{"formula": "bare W(110)", "case": "surface W atom (bonded to H and 10 W, and to 2 C of the adsorbate; 0.1 Å above the adsorbate-free surface's top heavy atom) beside intact adsorbed tricarbonyl(1,3-cyclohexadiene)ruthenium, coverage 0.88 per nm²", "xc": "r2SCAN+rVV10", "remark": "partly dissociated, with a bond stretched by over 18%", "bond length W-H [Å]": 2.12, "shortest bond length W-W [Å]": 2.70, "longest bond length W-W [Å]": 3.18, "shortest bond length W-C (to the adsorbate) [Å]": 2.38, "longest bond length W-C (to the adsorbate) [Å]": 2.65}